DFT results

CuPt-ordered GaAlAs₂, uniaxially strained by -0.75% along [0001] / GFN1-xTB (tight binding) / E_strain 0.373 meV/atom / uniaxial normal stress (compression negative) -0.704 GPa